Computed values

We ran r2SCAN meta-GGA on YMnAlS₄ (No. 74) and found that its electron effective mass along the a axis is 0.41 mₑ, its electron effective mass m_e* along the b direction is 0.46 mₑ and its conduction-band effective mass along c is 0.51 mₑ.

We ran r2SCAN meta-GGA on SrAcON (P4/mmm) and found that its number of 2p electrons per nitrogen atom in filled states is 4.1 and its nitrogen 2p band centre (filled states only, valence band top at zero) is -1.59 eV.

We ran r2SCAN meta-GGA on La₂ScRhO₆ (No. 14) and found that its second-order elastic constant C44 is 74.6 GPa, its second-order elastic constant C55 is 62.0 GPa, its second-order elastic constant C66 is 108 GPa, its second-order elastic constant C15 is -6.9 GPa, its second-order elastic constant C25 is -8.6 GPa and its second-order elastic constant C35 is 10.2 GPa.

We ran r2SCAN meta-GGA on La₁₂GeSi₅ (No. 71) and found that its number of 4p electrons per germanium atom in filled states is 3.1, its mean energy of the filled germanium 4p states measured from the Fermi level is -1.63 eV, its number of 3p electrons per silicon atom in filled states is 2.8 and its mean energy of the filled silicon 3p states measured from the Fermi level is -2.14 eV.

When Co₂Rh₄Pt₃ (No. 12) is calculated with r2SCAN meta-GGA, the Co magnetic moment is 2.28 μB.

When Tl₂ScNpS₄ (No. 10) is calculated with r2SCAN+rVV10, the size of the spin moment per neptunium atom with spin-orbit interaction included is 3.36 μB.

We ran r2SCAN meta-GGA on Hf₂MoGa (No. 123) and found that its real part of the dielectric function at 633 nm is 12 and its optical dielectric constant (imaginary part, 633 nm) is 24.

When Ba₂Ga₂Ge (No. 12) is calculated with r2SCAN meta-GGA, the bulk resistivity times mean free path along the axis where the product is largest is 78.6 ×10⁻¹⁶ Ω m².

We ran r2SCAN meta-GGA on RbAcCuO3 (C2/m) and found that its ΔE to next VB (same spin) is 0.00 eV.

When Sr₂ZnTaO₆ (No. 12) is calculated with r2SCAN meta-GGA, the number of 3d electrons per zinc atom in filled states is 9.8, the mean energy of the filled zinc 3d states measured from the Fermi level is -4.81 eV, the number of 5d electrons per tantalum atom in filled states is 2.4, the mean energy of the filled tantalum 5d states measured from the Fermi level is -3.48 eV, the number of 2p electrons per oxygen atom in filled states is 5.1 and the mean energy of the filled oxygen 2p states measured from the Fermi level is -2.00 eV.

When Zr₂AsPS₂ (No. 44) is calculated with r2SCAN meta-GGA, the principal component of the electric field gradient at the zirconium site is -2.35 ×10²¹ V/m², the EFG asymmetry parameter η at the Zr site is 0.61, the unsigned quadrupole coupling constant (QCC) of Zr is 10.0 MHz, the highest NQR transition frequency for Zr is 2.83 MHz, the principal component of the electric field gradient at the arsenic site is 18.3 ×10²¹ V/m² and the EFG asymmetry parameter η at the As site is 0.59.

We ran r2SCAN meta-GGA on ZrCo₂Ga₃ (No. 63) and found that its bulk resistivity times mean free path along the axis where the product is largest is 27.2 ×10⁻¹⁶ Ω m².